{"compound": "Sb₂CrO₂S₃", "space_group": "I4/mmm", "method": "GGA-PBEsol", "N(E) within ~0.2 eV of E_F [states/eV per atom]": 0.525, "spin polarization P close to the Fermi level [%]": 26.49, "Voigt–Reuss–Hill shear modulus [GPa]": 46.42, "aggregate Young's modulus Y (VRH) [GPa]": 120.2, "elastic stiffness c11 [GPa]": 169.4, "elastic stiffness c12 [GPa]": 102.4}
{"compound": "Nb₂B", "space_group": "R3m", "system": "fixed Zr₂B cell", "method": "r²SCAN", "N(E) within ~0.2 eV of E_F [states/eV per atom]": 0.854}
{"compound": "Zr₂MnCo₆Sn₃", "space_group": "Immm", "method": "r²SCAN+rVV10", "ΔE_f [eV atom⁻¹]": -0.33}
{"compound": "GeSi₁₁C₂", "space_group": "R3m", "system": "uniaxial strain ε = -0.8% along [0001]", "method": "HSE", "calculated VBM–CBM gap [eV]": 0.00}
{"compound": "Ba₂SrMgS₄", "space_group": "Cmmm", "method": "GGA-PBEsol", "calculated VBM–CBM gap [eV]": 2.06}
{"compound": "MgLu3C", "space_group": "Pm-3m", "method": "GGA-PBEsol", "N(E) within ~0.2 eV of E_F [states/eV per atom]": 1.222, "Voigt–Reuss–Hill shear modulus [GPa]": 40.69, "aggregate Young's modulus Y (VRH) [GPa]": 103.6, "elastic stiffness c11 [GPa]": 113.4, "elastic stiffness c12 [GPa]": 57.71, "elastic stiffness c44 [GPa]": 52.45}
{"compound": "YAuLi", "space_group": "Cm", "method": "GGA-PBEsol", "N(E) within ~0.4 eV of E_F [states/eV per atom]": 0.723, "max. Γ phonon freq. (computed cell) [cm⁻¹]": 417.3}
{"compound": "TaTe₂H", "space_group": "R3m", "method": "rev-vdW-DF2", "ΔE_f [eV atom⁻¹]": -0.40}
{"compound": "NbPt₃", "space_group": "Pm-3m", "method": "HSE", "ΔE_f [eV atom⁻¹]": -0.63}
{"compound": "GaAsS₄", "space_group": "I-4", "method": "LDA", "remark": "doubtful: it relaxed to a cell whose proportions differ from the given one's by over 8%", "elastic stiffness c13 [GPa]": 30.90, "elastic stiffness c33 [GPa]": 57.08, "elastic stiffness c44 [GPa]": 31.62, "ν_VRH": 0.235, "polycrystalline longitudinal elastic wave velocity v_l [km s⁻¹]": 3.866, "transverse elastic wave velocity in the polycrystal [km s⁻¹]": 2.275}
{"compound": "W2Ti4C5Si", "space_group": "P3m1", "method": "PET-OMat-S (machine-learned potential)", "remark": "without LO-TO splitting", "highest-frequency Γ mode without LO–TO splitting [cm⁻¹]": 709}
{"compound": "cristobalite-type AlPO4", "space_group": "I-4", "system": "+2.25% uniaxial strain along [100], other dimensions held", "method": "r²SCAN", "calculated VBM–CBM gap [eV]": 6.39, "experimental value": "unstrained AlPO4 (phase not stated): optical gap 8.1 eV"}
{"compound": "NbNiGe", "space_group": "P4/nmm", "method": "OFR2", "ΔE_f [eV atom⁻¹]": -0.47}
{"compound": "LiSr₂CuO₄", "space_group": "P4/mmm", "method": "GGA-PBEsol", "remark": "doubtful: the gap is so narrow that the bands may be inverted", "hole conductivity effective mass (directional harmonic mean) [m₀]": 0.983}
{"compound": "In₂CrN₃", "space_group": "C2/m", "method": "GGA-PBEsol", "remark": "doubtful", "ΔE_f [eV atom⁻¹]": 0.12}
{"compound": "RbAgAu₂Se₂", "space_group": "C2/m", "system": "fixed CsAgAu₂Se₂ cell", "method": "r²SCAN", "calculated VBM–CBM gap [eV]": 1.81}
{"compound": "La₂AlCd", "space_group": "P4/mmm", "method": "HSE", "calculated VBM–CBM gap [eV]": 0.00}
{"compound": "CaC₂N₂SeS", "space_group": "P-1", "method": "GGA-PBEsol", "remark": "doubtful: it relaxed to a cell whose proportions differ from the given one's by over 8%", "bulk elastic modulus [GPa]": 29}
{"compound": "InNbO₄", "space_group": "I4₁/a", "method": "vdW-DF3-opt1", "calculated VBM–CBM gap [eV]": 2.23}
{"compound": "SrPdTe", "space_group": "F-43m", "method": "r²SCAN", "lowest zone-centre optic mode frequency (negative when imaginary) [cm⁻¹]": 66.84}
{"compound": "Y2ZnAl", "space_group": "Amm2", "method": "GGA-PBEsol", "bulk elastic modulus [GPa]": 63}
{"compound": "CrSbF₆", "space_group": "R-3", "method": "DD-r²SCANH", "magnetization M [Bohr magnetons per atom]": 0.38}
{"compound": "IrRuPt₂O₈", "space_group": "Immm", "method": "LDA", "remark": "doubtful: it includes the strain energy of another functional's geometry", "alloy formation enthalpy from the Cmmm parent compounds RuPtO₄ and IrPtO₄ [meV per atom]": 1.524}
{"compound": "Al₂NiSi", "space_group": "P6₃/mmc", "method": "MACE-MPA-0 (machine-learned potential)", "remark": "doubtful: the cell is unstable against strain in DFT", "elastic stiffness c11 [GPa]": 115.0, "elastic stiffness c12 [GPa]": 174.6, "elastic stiffness c13 [GPa]": 61.11, "elastic stiffness c33 [GPa]": 172.2, "elastic stiffness c44 [GPa]": 10.82}
{"compound": "Ni₅AuSn₆", "space_group": "R-3", "system": "under an applied pressure of 12 GPa", "method": "PET-OMat-S (machine-learned potential)", "lowest zone-centre optic mode frequency (negative when imaginary) [cm⁻¹]": 67.05}
{"compound": "MoTi₄C₅", "space_group": "I4/m", "method": "GGA-PBEsol", "ΔE_f [eV atom⁻¹]": -0.80}
{"compound": "Sc₃PdGa₃Ge₂", "space_group": "P-62m", "method": "LDA", "volume [Å³/atom]": 16.5}
{"compound": "CuGaSi₂O₆", "space_group": "R32", "method": "HSEsol", "calculated lowest direct band-gap energy E_dir [eV]": 2.053}
{"compound": "Cs4AuLiAs2", "space_group": "C2/m", "method": "r²SCAN", "remark": "without LO-TO splitting", "highest-frequency Γ mode without LO–TO splitting [cm⁻¹]": 453}
{"compound": "In₂Al₂NP₃", "space_group": "C2", "method": "GGA-PBEsol", "volume [Å³/atom]": 19.7}
{"compound": "FeCoSnSi₃", "space_group": "C2", "method": "PET-OMat-S (machine-learned potential)", "volume [Å³/atom]": 13.8}
{"compound": "Zr₅Hg", "space_group": "P4/mmm", "method": "r²SCAN", "cell length a [Å]": 3.196, "lattice parameter c [Å]": 13.33, "ρ_calc [g cm⁻³]": 8.010, "mean nearest-neighbor separation [Å]": 3.154}